Calculated properties

Q: What does an independent-particle absorption spectrum (r²SCAN+D3, shifted to HSE06's gap) give for AlCaSiH in No. 164 (remark: by direct transitions alone, 0.47 eV above the indirect gap)?
A: The E(α = 1 μm⁻¹) is 1.13 eV.

Task: estimate the r²SCAN+rVV10 with independent particles and HSE06's gap, where absorption reaches 1 per μm result for PdCs2C2 in No. 164 (remark: by direct transitions alone, 0.07 eV above the indirect gap).
Answer: E(α = 1 μm⁻¹) 2.65 eV

Q: What does r²SCAN with independent particles and G0W0's gap, where absorption reaches 1 per μm give for LaSbO3 in No. 107?
A: The E(α = 1 μm⁻¹) is 3.34 eV.

Q: What does r²SCAN with independent particles and HSE06's gap, where absorption reaches 1 per μm give for NbLi3S4 in No. 215 (remark: by direct transitions alone, 0.34 eV above the indirect gap)?
A: The E(α = 1 μm⁻¹) is 4.13 eV.

Q: What does r²SCAN+rVV10 with independent particles and HSE06's gap, where absorption reaches 1 per μm give for CrVO4-type TiPO4 in Cmcm (remark: by direct transitions alone, 0.17 eV above the indirect gap)?
A: The E(α = 1 μm⁻¹) is 3.34 eV.

Task: estimate the an independent-particle absorption spectrum (r²SCAN, shifted to HSE06's gap) result for NbSe2Br2 in No. 12 (remark: by direct transitions alone, 0.11 eV above the indirect gap).
Answer: E(α = 1 μm⁻¹) 1.59 eV

Q: What does r²SCAN+rVV10 with independent particles and HSE06's gap, where absorption reaches 1 per μm give for RbTaO2Cl2 in P4/mmm (gap: HSE06, wavelength: 589, thickness: 500) (remark: by direct transitions alone, 1.10 eV above the indirect gap)?
A: The E(α = 1 μm⁻¹) is 4.52 eV.

Task: estimate the r²SCAN+rVV10 with independent particles and HSE06's gap, where absorption reaches 1 per μm result for MgCl2 (magnesium dichloride) in No. 62 (gap: HSE06, wavelength: 589, thickness: 500).
Answer: E(α = 1 μm⁻¹) 6.88 eV

Task: estimate the r²SCAN+rVV10 with independent particles and HSE06's gap, where absorption reaches 1 per μm result for GeS (germanium(II) sulfide) in No. 36.
Answer: E(α = 1 μm⁻¹) 1.13 eV

Task: estimate the r²SCAN+rVV10 with independent particles and HSE06's gap, where absorption reaches 1 per μm result for Au2Li3I5 in No. 20 (gap: HSE06, wavelength: 589, thickness: 500) (remark: by direct transitions alone, 0.40 eV above the indirect gap).
Answer: E(α = 1 μm⁻¹) 3.66 eV

Task: estimate the r²SCAN+rVV10 with independent particles and HSE06's gap, where absorption reaches 1 per μm result for InBiSe2I in No. 160 (gap: HSE06, wavelength: 589, thickness: 500).
Answer: E(α = 1 μm⁻¹) 1.49 eV

Task: estimate the r²SCAN+rVV10 with independent particles and HSE06's gap, where absorption reaches 1 per μm result for InHgY3Cl12 in No. 8 (remark: 1.98 eV above the gap).
Answer: E(α = 1 μm⁻¹) 3.05 eV

Q: What does r²SCAN+rVV10 with independent particles and HSE06's gap, where absorption reaches 1 per μm give for ZrCu2Br6 in No. 147 (remark: by direct transitions alone, 0.22 eV above the indirect gap)?
A: The E(α = 1 μm⁻¹) is 2.76 eV.

Q: What does r²SCAN with independent particles and G0W0's gap, where absorption reaches 1 per μm give for Sn2TeSe in R3m?
A: The E(α = 1 μm⁻¹) is 0.17 eV.

Task: estimate the r²SCAN with independent particles and HSE06's gap, where absorption reaches 1 per μm result for Na4ZnPCl3 in P63/mmc (gap: HSE06, wavelength: 589, thickness: 500).
Answer: E(α = 1 μm⁻¹) 2.45 eV

Task: estimate the r²SCAN with independent particles and HSE06's gap, where absorption reaches 1 per μm result for TiNb2O7 (titanium niobate) in No. 8 (remark: by direct transitions alone, 0.20 eV above the indirect gap).
Answer: E(α = 1 μm⁻¹) 3.92 eV

Task: estimate the r²SCAN with independent particles and r²SCAN's gap, where absorption reaches 1 per μm result for Zn3K2SiAs4 in No. 21.
Answer: E(α = 1 μm⁻¹) 1.33 eV

Task: estimate the r²SCAN with independent particles and G0W0's gap, where absorption reaches 1 per μm result for MoTaLiO6 in No. 146 (remark: by direct transitions alone, 0.04 eV above the indirect gap).
Answer: E(α = 1 μm⁻¹) 4.30 eV

Q: What does r²SCAN+rVV10 with independent particles and r²SCAN+rVV10's gap, where absorption reaches 1 per μm give for SnAl2CdSb4 in No. 121 (remark: by direct transitions alone, 0.33 eV above the indirect gap)?
A: The E(α = 1 μm⁻¹) is 1.05 eV.

Task: estimate the an independent-particle absorption spectrum (r²SCAN+D4, shifted to HSE06's gap) result for LaTeCl in No. 129 (remark: 0.58 eV above the gap).
Answer: E(α = 1 μm⁻¹) 1.80 eV

Task: estimate the r²SCAN+rVV10 with independent particles and r²SCAN+rVV10's gap, where absorption reaches 1 per μm result for BiGaCs2H2 in No. 44 (remark: by direct transitions alone, 0.15 eV above the indirect gap).
Answer: E(α = 1 μm⁻¹) 1.69 eV

Q: What does r²SCAN+D4 with independent particles and r²SCAN+D4's gap, where absorption reaches 1 per μm give for 2H-tungsten disulphide (remark: by direct transitions alone, 0.71 eV above the indirect gap)?
A: The E(α = 1 μm⁻¹) is 1.89 eV.

Task: estimate the r²SCAN with independent particles and HSE06's gap, where absorption reaches 1 per μm result for CsAsF6 in R-3 (gap: HSE06, wavelength: 150, thickness: 500) (remark: by direct transitions alone, 0.51 eV above the indirect gap).
Answer: E(α = 1 μm⁻¹) 8.87 eV

Q: What does r²SCAN+rVV10 with independent particles and HSE06's gap, where absorption reaches 1 per μm give for Nb2Hg3O2F8 in No. 8 (remark: by direct transitions alone, 0.14 eV above the indirect gap)?
A: The E(α = 1 μm⁻¹) is 2.16 eV.